optB88-vdW//rev-vdW-DF2 predicts that SiH₃N(C(CH₃)(NCH(CH₃)₂))(CH(CH₃)₂) on Si-terminated CoSi₂(111) (remark: the same calculation in rev-vdW-DF2 missed its lab check on binding energies) has a harmonic free energy of adsorption at 10 Pa (200 °C) of 0.41 eV, a harmonic free energy of adsorption at 10 Pa (300 °C) of 0.72 eV and a harmonic free energy of adsorption at 10 Pa (400 °C) of 1.02 eV. LAK on r²SCAN geometries gives an In atom (bonded to 5 O at 2.08 to 2.19 Å) (the higher in coupling of 2 such) in amorphous In-Ga-Zn oxide (In:Ga:Zn = 10:1:1) (defect-free, quenched sample 4) (remark: such values missed their lab check, which had only other elements; a learned potential made the glass) a quadrupole coupling C_Q of ¹¹⁵In of 202 MHz. PBE0-D3(BJ)//ωB97X-D3(BJ) predicts that the gas-phase dissociative ionization e⁻ + WF2(OH) → WF(OH)⁺ + F + 2 e⁻ (remark: not checked against measurements; a ground state's spin is unsure) has a thermochemical threshold energy at 0 K of 12.95 eV. PBEsol on r²SCAN+rVV10 geometries gives SrTiO₃ in the perovskite structure with 1 In and 1 F substituting for Ti and O, respectively, per 8 f.u. (most stable configuration found, fully relaxed, P1 symmetry, pseudocubic a ≤ b ≤ c) (remark: not checked against measurements) a mean Born effective charge of In along a of 4.18 e, a mean Born effective charge of In along b of 4.17 e, a mean Born effective charge of In along c of 3.42 e, a mean Born effective charge of O along a of -2.99 e, a mean Born effective charge of O along b of -3.02 e and a mean Born effective charge of O along c of -2.80 e. PBE0-D4//rev-vdW-DF2 predicts that the sublimation 1/2 In2(C6H14NO)2(Me)4(s) → InC8H20NO(g) (C6H14NO has SMILES CNCC(C)(C)C[O-]) (molecular solid, P21/c, 2 f.u. per primitive cell, assumed isostructural with the aluminum analogue) (remark: the same calculation in rev-vdW-DF2 missed its lab check on differences between like compounds) has a static sublimation energy (no vibrations) of 128.7 kJ/mol and a sublimation enthalpy at 298 K (estimated as the static energy minus 2RT) of 123.8 kJ/mol. B2GP-PLYP-D3(BJ)//ωB97X-D3(BJ) gives the reaction MoOCl₄(g) → MoOCl₃(g) + Cl(g) (remark: not checked against measurements) a bond dissociation energy at 0 K of 2.21 eV. B2GP-PLYP-D3(BJ)//ωB97X-D3(BJ) gives the gas-phase dissociation MgCl(OSiMe3) → MgCl + OSiMe3 (remark: not checked against measurements) a bond dissociation energy at 0 K of 4.98 eV. PBEsol ΔSCF on r²SCAN+rVV10 geometries gives a surface Mg atom (bonded to 5 O, and to Cl of the adsorbate; 0.1 Å above the adsorbate-free surface's top heavy atom) beside intact adsorbed AlMe2Cl on bare MgO(100) (coverage 0.71 per nm²) (remark: its lab check passed, but had no case like this; its calibration, in a metal, may not carry over) a core-level Mg 2p3/2 binding energy (from the vacuum level of the adsorbate-free surface, calibrated to one measured line) of 53.62 eV.